Relaxed structures from a DFT study of vanadium (V, which isn't a vacancy) on Si's site next to interstitial C in SiC (P63mc); 4H polytype

They can include metastable forms, forms that only their symmetry keeps from distorting, and reference structures, such as a clean host or a free molecule. Many lattices were held, and may come from another functional. Learned potentials proposed many of the starting structures, and made any amorphous part.

A supercell with the defect (49 C, 47 Si and 1 V atoms, charge +2, net moment 1 μB), relaxed in r2SCAN:
97
Lattice="9.2337 5.3311 0 -9.2337 5.3311 0 0 5.3311 10.0772" pbc="T T T"
Si 4.621 2.678 0.012
Si -3.066 5.336 0.005
Si 6.161 5.324 0.006
C 1.515 2.621 1.845
C -0.063 5.348 1.842
C 1.485 8.042 1.845
C -1.555 2.671 1.888
C -6.17 5.342 1.887
C 6.14 5.336 1.926
C -3.095 5.351 1.889
C -4.632 8.014 1.93
C -1.556 8.008 1.887
C 4.639 8.034 1.866
C -0.022 10.669 1.87
C 3.037 5.351 1.968
Si 1.37 4.363 2.41
Si 3.055 7.289 2.414
Si -0.03 1.763 2.515
Si -1.58 4.447 2.515
Si 4.632 4.437 2.511
Si -4.622 4.476 2.523
Si -6.173 7.107 2.527
Si -3.077 7.113 2.531
Si -0.025 7.119 2.501
Si 6.15 7.121 2.53
Si -1.537 9.773 2.526
Si 1.511 9.808 2.512
V 2.866 5.45 4.063
C 1.331 4.36 4.31
C 3.042 7.321 4.314
C -1.583 4.443 4.405
C -6.164 7.119 4.421
C -3.07 7.103 4.421
C -0.008 7.111 4.395
C 6.14 7.108 4.42
C -1.529 9.769 4.418
C 1.516 9.809 4.405
C 4.613 9.798 4.416
C -0.022 12.427 4.409
C -4.596 9.759 4.665
Si -3.088 5.328 5.05
Si -0.069 5.341 5.024
Si -7.719 7.975 5.04
Si -1.54 7.997 5.044
Si 1.496 8.049 5.027
Si 4.621 8.026 5.041
Si 7.688 8.005 5.038
Si -0.002 10.672 5.046
Si 3.067 10.662 5.044
Si -4.603 7.898 5.099
Si -2.988 10.698 5.095
C -5.583 10.324 5.589
C 0.02 5.319 6.898
C -1.523 7.985 6.924
C 1.563 7.981 6.905
C 4.62 7.982 6.929
C -6 10.575 6.945
C 6.172 10.646 6.935
C 0.023 10.655 6.932
C 3.091 10.652 6.933
C -1.529 13.323 6.921
C 1.554 13.33 6.926
C -4.587 7.946 6.966
C -3.024 10.662 6.958
Si 1.576 6.192 7.49
Si 0.005 14.214 7.544
Si -1.525 6.212 7.558
Si -6.121 8.803 7.606
Si -3.048 8.874 7.57
Si 0.012 8.871 7.551
Si 3.087 8.878 7.557
Si 6.17 8.879 7.56
Si 1.555 11.539 7.558
Si 4.636 11.513 7.584
Si -4.527 11.565 7.614
Si -1.502 11.556 7.57
C 1.561 6.197 9.396
C 0.004 8.878 9.441
C -1.538 11.562 9.449
C -0.01 14.221 9.43
C -1.539 6.219 9.455
C -6.15 8.874 9.472
C -3.067 8.893 9.453
C 3.078 8.885 9.466
C 6.153 8.886 9.46
C 4.62 11.542 9.485
C -4.604 11.562 9.485
C 1.543 11.551 9.465
Si 1.538 7.969 10.032
Si -0.015 10.663 10.042
Si 1.517 13.34 10.049
Si 0.005 5.329 10.051
Si -4.596 8.003 10.064
Si -1.536 7.995 10.072
Si -6.15 10.66 10.073
Si 3.079 10.658 10.071
Si -1.54 13.333 10.071

A supercell with the defect (49 C, 47 Si and 1 V atoms, charge +2, net moment 1 μB), relaxed in HSE06:
97
Lattice="9.2337 5.3311 0 -9.2337 5.3311 0 0 5.3311 10.0772" pbc="T T T"
Si 4.621 2.677 0.012
Si -3.065 5.336 0.005
Si 6.161 5.324 0.007
C 1.515 2.619 1.845
C -0.063 5.348 1.842
C 1.485 8.042 1.845
C -1.554 2.671 1.889
C -6.17 5.341 1.888
C 6.14 5.336 1.928
C -3.095 5.351 1.889
C -4.632 8.013 1.931
C -1.556 8.008 1.887
C 4.64 8.035 1.866
C -0.022 10.669 1.87
C 3.037 5.351 1.968
Si 1.369 4.361 2.41
Si 3.056 7.291 2.414
Si -0.03 1.762 2.515
Si -1.58 4.447 2.515
Si 4.632 4.436 2.509
Si -4.622 4.476 2.524
Si -6.174 7.106 2.528
Si -3.077 7.113 2.531
Si -0.025 7.119 2.501
Si 6.151 7.122 2.531
Si -1.537 9.773 2.526
Si 1.511 9.808 2.513
V 2.863 5.451 4.051
C 1.338 4.361 4.316
C 3.044 7.314 4.32
C -1.584 4.443 4.405
C -6.165 7.119 4.421
C -3.071 7.104 4.421
C -0.009 7.111 4.395
C 6.139 7.108 4.421
C -1.531 9.768 4.419
C 1.516 9.809 4.405
C 4.612 9.798 4.416
C -0.023 12.427 4.41
C -4.606 9.765 4.666
Si -3.089 5.329 5.049
Si -0.07 5.341 5.024
Si -7.721 7.974 5.042
Si -1.54 7.997 5.043
Si 1.496 8.05 5.027
Si 4.621 8.027 5.042
Si 7.688 8.005 5.038
Si -0.003 10.672 5.046
Si 3.067 10.662 5.044
Si -4.604 7.9 5.099
Si -2.99 10.699 5.095
C -5.594 10.333 5.579
C 0.021 5.319 6.898
C -1.522 7.985 6.924
C 1.564 7.981 6.905
C 4.621 7.981 6.931
C -6 10.575 6.937
C 6.172 10.646 6.936
C 0.023 10.654 6.932
C 3.091 10.652 6.934
C -1.529 13.322 6.922
C 1.555 13.329 6.928
C -4.586 7.946 6.966
C -3.024 10.661 6.958
Si 1.578 6.191 7.488
Si 0.005 14.214 7.544
Si -1.524 6.212 7.558
Si -6.119 8.802 7.606
Si -3.047 8.873 7.57
Si 0.013 8.871 7.551
Si 3.088 8.878 7.558
Si 6.17 8.878 7.561
Si 1.555 11.539 7.559
Si 4.637 11.512 7.585
Si -4.525 11.564 7.613
Si -1.501 11.556 7.57
C 1.562 6.196 9.395
C 0.004 8.878 9.441
C -1.538 11.562 9.449
C -0.01 14.221 9.43
C -1.539 6.219 9.456
C -6.15 8.874 9.472
C -3.067 8.893 9.453
C 3.078 8.885 9.467
C 6.153 8.886 9.46
C 4.62 11.542 9.486
C -4.605 11.562 9.485
C 1.543 11.55 9.466
Si 1.538 7.968 10.031
Si -0.015 10.663 10.041
Si 1.517 13.34 10.048
Si 0.005 5.329 10.05
Si -4.595 8.004 10.064
Si -1.535 7.995 10.072
Si -6.15 10.66 10.073
Si 3.079 10.658 10.071
Si -1.539 13.333 10.071

A supercell with the defect (49 C, 47 Si and 1 V atoms, charge +2, net moment 1 μB), relaxed in PBEsol:
97
Lattice="9.2337 5.3311 0 -9.2337 5.3311 0 0 5.3311 10.0772" pbc="T T T"
Si 4.621 2.678 0.017
Si -3.065 5.336 0.005
Si 6.162 5.324 0.01
C 1.517 2.618 1.844
C -0.066 5.351 1.841
C 1.481 8.043 1.844
C -1.554 2.672 1.888
C -6.171 5.34 1.888
C 6.14 5.336 1.929
C -3.095 5.351 1.889
C -4.633 8.014 1.934
C -1.557 8.008 1.887
C 4.642 8.034 1.867
C -0.022 10.67 1.869
C 3.036 5.352 1.968
Si 1.371 4.365 2.407
Si 3.053 7.287 2.409
Si -0.03 1.764 2.515
Si -1.58 4.447 2.516
Si 4.634 4.436 2.528
Si -4.623 4.475 2.525
Si -6.173 7.106 2.529
Si -3.077 7.113 2.531
Si -0.026 7.119 2.502
Si 6.151 7.122 2.53
Si -1.537 9.773 2.526
Si 1.511 9.808 2.514
V 2.867 5.45 4.045
C 1.337 4.363 4.312
C 3.042 7.314 4.317
C -1.582 4.443 4.405
C -6.165 7.118 4.421
C -3.069 7.102 4.42
C -0.009 7.112 4.395
C 6.14 7.109 4.42
C -1.528 9.767 4.417
C 1.517 9.808 4.405
C 4.613 9.798 4.416
C -0.022 12.427 4.409
C -4.605 9.764 4.655
Si -0.068 5.344 5.025
Si -7.718 7.975 5.042
Si -1.54 7.997 5.044
Si 1.494 8.047 5.029
Si 4.621 8.025 5.042
Si 7.689 8.005 5.038
Si -0.002 10.672 5.047
Si 3.068 10.662 5.045
Si -3.088 5.329 5.051
Si -4.603 7.9 5.095
Si -2.99 10.698 5.091
C -5.588 10.326 5.584
C 0.021 5.319 6.899
C -1.523 7.985 6.925
C 1.564 7.98 6.906
C 4.619 7.981 6.929
C -6.003 10.578 6.939
C 6.172 10.646 6.936
C 0.023 10.654 6.933
C 3.091 10.653 6.934
C -1.53 13.322 6.92
C 1.554 13.33 6.927
C -4.587 7.949 6.964
C -3.027 10.66 6.956
Si 1.582 6.189 7.487
Si 0.004 14.214 7.543
Si -1.523 6.212 7.559
Si -6.122 8.805 7.606
Si -3.049 8.874 7.569
Si 0.013 8.87 7.551
Si 3.087 8.879 7.559
Si 6.169 8.878 7.561
Si 1.556 11.54 7.56
Si 4.637 11.513 7.586
Si -4.529 11.565 7.615
Si -1.502 11.556 7.568
C 1.562 6.195 9.394
C 0.004 8.878 9.441
C -1.539 11.562 9.448
C -0.012 14.222 9.429
C -1.539 6.219 9.456
C -6.15 8.874 9.474
C -3.067 8.893 9.453
C 3.079 8.885 9.468
C 6.152 8.886 9.46
C 1.544 11.55 9.467
C 4.621 11.543 9.487
C -4.605 11.563 9.488
Si 1.539 7.967 10.03
Si -0.015 10.663 10.04
Si 1.516 13.34 10.047
Si 0.006 5.329 10.05
Si -4.595 8.003 10.063
Si -1.535 7.995 10.072
Si -6.15 10.66 10.074
Si 3.082 10.657 10.076
Si -1.54 13.332 10.07

A supercell with the defect (49 C, 47 Si and 1 V atoms, charge +2, net moment 1 μB), relaxed in RPBE:
97
Lattice="9.2337 5.3311 0 -9.2337 5.3311 0 0 5.3311 10.0772" pbc="T T T"
Si 4.621 2.679 0.016
Si -3.065 5.336 0.005
Si 6.162 5.324 0.009
C 1.517 2.616 1.843
C -0.066 5.35 1.84
C 1.481 8.043 1.844
C -1.554 2.672 1.888
C -6.17 5.34 1.888
C 6.14 5.336 1.928
C -3.095 5.351 1.889
C -4.633 8.014 1.933
C -1.557 8.008 1.887
C 4.644 8.035 1.865
C -0.022 10.67 1.868
C 3.036 5.352 1.963
Si 1.369 4.362 2.405
Si 3.055 7.289 2.408
Si -0.03 1.763 2.515
Si -1.58 4.447 2.516
Si 4.632 4.437 2.524
Si -4.622 4.476 2.525
Si -6.173 7.106 2.529
Si -3.077 7.113 2.531
Si -0.025 7.119 2.502
Si 6.152 7.121 2.53
Si -1.537 9.773 2.526
Si 1.511 9.808 2.513
V 2.86 5.454 4.055
C 1.327 4.356 4.31
C 3.043 7.326 4.315
C -1.585 4.442 4.405
C -6.165 7.119 4.42
C -3.068 7.103 4.42
C -0.007 7.111 4.395
C 6.139 7.109 4.419
C -1.528 9.767 4.417
C 1.516 9.811 4.405
C 4.613 9.799 4.416
C -0.024 12.426 4.408
C -4.597 9.76 4.653
Si -0.071 5.342 5.025
Si -7.72 7.973 5.041
Si -1.539 7.997 5.044
Si 4.622 8.027 5.042
Si 7.688 8.005 5.038
Si 1.494 8.051 5.029
Si -0.003 10.672 5.047
Si 3.067 10.663 5.045
Si -3.089 5.329 5.051
Si -4.603 7.898 5.096
Si -2.988 10.699 5.092
C -5.584 10.324 5.589
C 0.021 5.319 6.899
C -1.522 7.984 6.924
C 1.564 7.98 6.906
C 4.619 7.982 6.929
C -6.004 10.578 6.946
C 6.173 10.646 6.937
C 0.023 10.654 6.933
C 3.091 10.653 6.934
C -1.53 13.322 6.921
C 1.554 13.33 6.927
C -4.586 7.948 6.965
C -3.026 10.66 6.957
Si 1.58 6.19 7.489
Si 0.004 14.214 7.543
Si -1.523 6.212 7.559
Si -6.122 8.803 7.607
Si -3.048 8.874 7.569
Si 0.014 8.87 7.551
Si 3.088 8.879 7.559
Si 6.169 8.878 7.561
Si 1.555 11.54 7.56
Si 4.637 11.513 7.586
Si -4.528 11.566 7.616
Si -1.502 11.556 7.569
C 1.562 6.195 9.394
C 0.004 8.877 9.441
C -1.539 11.562 9.448
C -0.011 14.222 9.429
C -1.539 6.219 9.456
C -6.15 8.874 9.474
C -3.066 8.893 9.452
C 3.079 8.885 9.467
C 6.152 8.886 9.46
C 4.62 11.542 9.486
C -4.605 11.563 9.489
C 1.544 11.55 9.465
Si 0.006 5.329 10.05
Si 1.539 7.967 10.029
Si -0.015 10.663 10.039
Si 1.516 13.34 10.047
Si -4.594 8.003 10.063
Si -1.535 7.995 10.072
Si -6.15 10.66 10.074
Si 3.081 10.657 10.074
Si -1.54 13.333 10.07
